According to r²SCAN+rVV10, monoclinic Rb3Pu2HfS6 (C2/m) has a ⟨V_Bader⟩(Rb) of 27.0 Å^3, a ⟨V_Bader⟩(Pu) of 21.4 Å^3, a ⟨V_Bader⟩(Hf) of 13.0 Å^3 and a ⟨V_Bader⟩(S) of 30.6 Å^3. At the r2SCAN meta-GGA level, orthorhombic thallium(I) dihydrogen phosphite (Pna21) shows a ⟨V_Bader⟩(Tl) of 32.3 Å^3, a ⟨V_Bader⟩(H) of 6.1 Å^3, a ⟨V_Bader⟩(P) of 3.9 Å^3 and a ⟨V_Bader⟩(O) of 17.5 Å^3. At the r2SCAN meta-GGA level, tetragonal Ni9Zn2Sn (P4/mmm) shows a ⟨V_Bader⟩(Ni) of 11.4 Å^3, a ⟨V_Bader⟩(Zn) of 10.5 Å^3 and a ⟨V_Bader⟩(Sn) of 14.5 Å^3. According to r2SCAN meta-GGA, orthorhombic Mg3ZrAu2 (Pmc21) has a ⟨V_Bader⟩(Mg) of 6.6 Å^3, a ⟨V_Bader⟩(Zr) of 17.6 Å^3 and a ⟨V_Bader⟩(Au) of 39.0 Å^3.